Computed values

With GGA-PBEsol, we obtain for a Cu substitutional on Zn (Cu(Zn)) in MgZnGeO₄ (space group Imma) (1 in 4) (remark: doubtful: it includes the strain energy of another functional's geometry) a substitution energy of 2.16 eV. With PW91, we obtain for a S substitutional on N (S(N)) in delta′-niobium(III) nitride (1 in 18) (remark: doubtful: it includes the strain energy of another functional's geometry) a substitution energy of 2.92 eV. Calculations on P substituting for S (site 3 of 3) in W2S3Se (space group P3m1) (1 in 12) with PET-MAD-S 1.6+D3(BJ) (machine-learned potential) yield a substitution energy of 1.48 eV. With GGA-PBE, we obtain for a substitutional Ga atom (Ga(Ge)) in germanium (1 in 32) (remark: doubtful) a substitution energy of -0.01 eV.